First-principles data

compound	space group	system	theory	remark	E_form [eV]
hexagonal GdH3	P-3c1, trigonal	neutral Li(i), supercell of 24 atoms, under gadolinium-rich conditions	r²SCAN	doubtful: it includes the strain energy of another functional's geometry	0.7
SmCoIn5	P4/mmm	neutral In vacancy (12-fold site), 28-atom cell, from the pure elements	SevenNet-l3i5 (machine-learned potential)	not the ground state	0.7
orthorhombic In5GaP6	C222, orthorhombic	neutral P(i), 24-atom cell, chemical potentials of the pure elements	SOGGA	doubtful: it includes the strain energy of another functional's geometry	2.7
tetragonal LaRhSn3	I4mm, tetragonal	neutral V(Sn) (9-fold site), 25-atom cell, chemical potentials of the pure elements	r²SCAN	-	1.6
tetragonal Ti4Pd4Zn	I4/mmm, tetragonal	neutral V(Ti), 27-atom cell, chemical potentials of the pure elements	PET-OMAD-S (machine-learned potential)	-	2.1
orthorhombic Sr3GeSe4	Pmn2_1, orthorhombic	neutral V(Sr) (site 2 of 2), 32-atom cell, chemical potentials of the pure elements	r2SCAN+rVV10	doubtful: it includes the strain energy of another functional's geometry	6.1
orthorhombic CoGeTe	Pbca, orthorhombic	neutral V(Ge), 24-atom cell, chemical potentials of the pure elements	r²SCAN	-	2.0
MgAu8Al2	P-1	neutral Mg-on-Al antisite, 33-atom cell, from the pure elements	PBEsol	-	0.1
triclinic Nb2Ru3Ni3Al4	P1, triclinic	neutral Ru(Ni) (site 2 of 3), 36-atom cell, chemical potentials of the pure elements	r²SCAN	-	-0.5
In6GaN7	Imm2	neutral O interstitial, 28-atom cell, from the pure elements	r2SCAN+D3(BJ)-ATM	-	0.3
TiMo2TaSi4	Pmm2	neutral Mo-on-Ti antisite, 32-atom cell, from the pure elements	PET-OMat-S (machine-learned potential)	-	0.8
tetragonal BaMnFeAs2	I-4m2, tetragonal	neutral V(As), 25-atom cell, chemical potentials of the pure elements	PBEsol	doubtful	3.2
Ir2PdSi2	P4/mbm	neutral Si vacancy, 40-atom cell, from the pure elements	r2SCAN+SOC	doubtful: it includes the strain energy of another functional's geometry	2.1
cubic ScNbCo4	F-43m, cubic	neutral V(Sc), 24-atom cell, chemical potentials of the pure elements	r²SCAN	-	2.4
tetragonal Ta3Ru2Al	P4/mmm, tetragonal	neutral V(Ta) (next to 4 Al, 4 Ru and 4 Ta), 24-atom cell, chemical potentials of the pure elements	r²SCAN	-	2.2
monoclinic CuI2O6	P2_1/m, monoclinic	neutral V(O) (site 3 of 4), 36-atom cell, chemical potentials of the pure elements	r2SCAN+D3(BJ)	-	1.9
cubic TiFeCuAl	F-43m, cubic	neutral Cu(Fe), 32-atom cell, chemical potentials of the pure elements	HSE06	doubtful: it includes the strain energy of another functional's geometry	-1.5
BaTa5O8	P4/m	neutral N interstitial, 28-atom cell, from the pure elements	r²SCAN	-	-0.3
Cr2Ru	Fd-3m	neutral Cr vacancy, 24-atom cell, Ru-rich	r2SCAN+SOC	doubtful: it includes the strain energy of another functional's geometry	1.8
tetragonal WMn2Pt9	P4/mmm, tetragonal	neutral H(i), 24-atom cell, chemical potentials of the pure elements	PET-OMat-S (machine-learned potential)	-	0.5
trigonal InGa2AlSe4	P3m1, trigonal	neutral Ga(In) (next to 1 Ga and 3 Se), 48-atom cell, chemical potentials of the pure elements	r2SCAN+D3(BJ)	-	-0.2
tetragonal Hf4NbN4	I4/m, tetragonal	neutral Hf(Nb), 36-atom cell, chemical potentials of the pure elements	r²SCAN	-	-0.4
tetragonal Y5Ag2In	I4/mcm, tetragonal	neutral O(i), 32-atom cell, chemical potentials of the pure elements	r2SCAN+D3(BJ)-ATM	-	-6.7
tetragonal Sc4IrZn3	P4/mmm, tetragonal	neutral V(Ir), 32-atom cell, chemical potentials of the pure elements	r2SCAN+rVV10+SOC	-	3.0
tetragonal Ba2Ta5O9	P4/mmm, tetragonal	neutral V(Ta) (6-fold site), 32-atom cell, chemical potentials of the pure elements	HSE06	doubtful: it includes the strain energy of another functional's geometry	4.7
HfZrTa4	F-43m	neutral Hf-on-Ta antisite, 24-atom cell, from the pure elements	r²SCAN	-	0.6
orthorhombic GaAl3Sb4	Amm2, orthorhombic	neutral Sb(i), 32-atom cell, chemical potentials of the pure elements	r²SCAN	-	3.2
triclinic Pb3SeTe2	P-1, triclinic	neutral Te(i), 24-atom cell, chemical potentials of the pure elements	PET-OMAD-S (machine-learned potential)	-	1.8
CoAl5	P3m1	neutral N interstitial, 48-atom cell, Co-rich	SevenNet-l3i5 (machine-learned potential)	-	-0.9
trigonal Hf3Zr2S9Se	P3m1, trigonal	neutral V(Zr) (site 2 of 2), 45-atom cell, chemical potentials of the pure elements	HSE06+D3(BJ)	doubtful: it includes the strain energy of another functional's geometry	7.8
orthorhombic Cd3ZnSe2Te2	Pmm2, orthorhombic	neutral Zn(Cd) (site 3 of 3), 32-atom cell, chemical potentials of the pure elements	r²SCAN	-	0.0
Cs2Cu2SSe	Amm2	neutral Cu-on-S antisite, 36-atom cell, from the pure elements	PBEsol	-	4.8